Compound; Space group; Case; Functional; Result
Y2RhAl4Ge2; I4/mmm; -; HSE06 hybrid DFT; N(E) within ~0.2 eV of E_F 0.203 states/eV per atom
Zr4CoAg(110); P4/mmm; 4.5 Å thick; r2SCAN meta-GGA; magnetization M 0.17 μB/atom